First-principles data

Co2NiSi6 (space group P-3m1), (11-20) surface, 3.8 Å film / PBE / DOS near EF (about ±0.2 eV): 0.512 states/eV per atom
dimanganese antimonide (space group P4/nmm), (1 0 0) surface, 7.7 Å film / PBE (remark: not the ground state) / DOS near EF (about ±0.2 eV): 0.851 states/eV per atom / spin polarization near EF: -9.60 % / highest spin moment of any atom: 3.272 μB
3R-niobium disulphide, two-dimensional (2D) nanosheet, 3 layers / optB88-vdW / DOS near EF (about ±0.2 eV): 0.962 states/eV per atom
ordered W₀.₅Mo₀.₅Ge₀.₅Si₁.₅ (space group Amm2), (0 1 0) surface, 9.1 Å film / PW91 / DOS near EF (about ±0.2 eV): 0.475 states/eV per atom
AlCrMo (space group I4mm), (1 1 0) surface, 6.6 Å film / r2SCAN (remark: doubtful) / DOS near EF (about ±0.2 eV): 0.744 states/eV per atom
HfCo₂Si₂ (space group I4/mmm), (1 0 0) surface, 7.5 Å film / PBE / DOS near EF (about ±0.2 eV): 0.994 states/eV per atom
hcp Cd (space group P63/mmc), (0001) surface, 15.9 Å film / PW91 / DOS near EF (about ±0.2 eV): 0.234 states/eV per atom
Al₂NiRu, thin film exposing the (110) face, about 10 Å thick, with Ti for the outermost Al / PBEsol / DOS near EF (about ±0.2 eV): 0.648 states/eV per atom
NiFeB (space group Ima2), (0 1 0) surface, 7.5 Å film / LDA / DOS near EF (about ±0.2 eV): 0.859 states/eV per atom / spin polarization near EF: -50.61 % / highest spin moment of any atom: 2.702 μB
SnSrP, thin film exposing the (100) face, about 9 Å thick (on the ordered crystal's own axes), with Ga for the outermost Sn / PBEsol / DOS near EF (about ±0.2 eV): 0.257 states/eV per atom
rock-salt VC (space group Fm-3m), (001) surface, 18.8 Å film / LDA / DOS near EF (about ±0.2 eV): 0.568 states/eV per atom
barium disilicide (space group P6/mmm) / PBE / DOS near EF (about ±0.2 eV): 0.563 states/eV per atom / mean Fermi velocity ⟨vF⟩: 5.725 10⁵ m/s
ScTaB2 (space group Pmn21) / PBEsol / DOS near EF (about ±0.2 eV): 0.514 states/eV per atom
CuCoO₄ (space group Cmmm), (1 0 0) surface, 9.1 Å film / revPBE (remark: doubtful: the run may have ended in a false, metastable or unconverged electronic or spin state) / DOS near EF (about ±0.2 eV): 0.732 states/eV per atom / spin polarization near EF: 12.02 % / highest spin moment of any atom: 1.125 μB
NbTiO₄ (space group Cmmm), (1 0 0) surface, 6.6 Å film / PBEsol / DOS near EF (about ±0.2 eV): 0.458 states/eV per atom
gallium antimonide (space group I4̄m2), (1 0 0) surface, 8.2 Å film / r2SCAN / DOS near EF (about ±0.2 eV): 0.387 states/eV per atom
rock salt zirconium mononitride, (0 0 1) surface, 4.6 Å film / optB88-vdW / DOS near EF (about ±0.2 eV): 0.482 states/eV per atom
PtIr₃ (space group P6₃/mmc) / rVV10 / DOS near EF (about ±0.2 eV): 1.537 states/eV per atom
fluorite-type nickel disilicide, (1 1 0) surface, 7.6 Å film / PBEsol / DOS near EF (about ±0.2 eV): 0.265 states/eV per atom
ordered Ta₀.₂₅Nb₀.₇₅ (space group Fm3̄m), (1 1 0) surface, 6.9 Å film / LDA / DOS near EF (about ±0.2 eV): 1.318 states/eV per atom
NiFeB₂, thin film exposing the (010) face, about 9 Å thick (on the ordered crystal's own axes), with Co for the outermost Fe / LDA / DOS near EF (about ±0.2 eV): 0.496 states/eV per atom
SnCuO₂ (space group P4mm), two-dimensional (2D) nanosheet, 3 layers / PBE+D3 (remark: doubtful) / DOS near EF (about ±0.2 eV): 0.273 states/eV per atom
disilicon carbide (space group Fd3̄m), (0 0 1) surface, 8.1 Å film / PBEsol (remark: doubtful) / DOS near EF (about ±0.2 eV): 0.338 states/eV per atom
ordered Sn₀.₅Ge₀.₂₅Si₀.₂₅ (space group Fmm2) / LDA / DOS near EF (about ±0.2 eV): 0.372 states/eV per atom / mean Fermi velocity ⟨vF⟩: 9.304 10⁵ m/s